Task: estimate the hybrid DFT (HSE06) result for RbNa₃TiS₄ (P4̄3m, No. 215).
Answer: calculated smallest direct gap 3.99 eV, volumetric mass density 1.86 g/cc and decomposition energy (negative if stable) 13 meV per atom

Task: estimate the phonons alone in PBEsol, at 300 K result for Sc₂OsZn (Fm3̄m, No. 225).
Answer: electron mean free path at room temperature 8.7 nm